Calculated properties

Crystal; Space group; System; Method; Density of states within about 0.2 eV of the Fermi energy [states/eV per atom]
rock-salt germanium(II) telluride; -; under 2 GPa pressure; r²SCAN; 0.038
TaTi2; Cmmm; -; r2SCAN-L; 2.090